First-principles data

formula, case, functional, remark, result
clean (0001) facet of Ru, "reaction C4H9S* → C4H9* + S* at a full inhibitor layer of butanethiol (bound by BuSH → C4H9S* + ½ H2; 5.7 per nm²), 1.57 nm² periodic slab model", optB88-vdW//r2SCAN+rVV10, r2SCAN+rVV10 missed its lab check on layers' densities and losses, activation energy barrier 0.70 eV
surface reaction SiClOC(CH3)(CHC(CH3)(O))(ads) → acac(ads) + SiCl(ads) on PtSi(011) with Si termination (lattice parameters b < a < c), acac: acetylacetonate, optB88-vdW//rev-vdW-DF2, not checked against measurements, energy of reaction with all species adsorbed separately 0.69 eV